compound; symmetry; theory; calculated Eg [eV]
Mn3ReGa4Si4; I4mm; HSE06; 1.7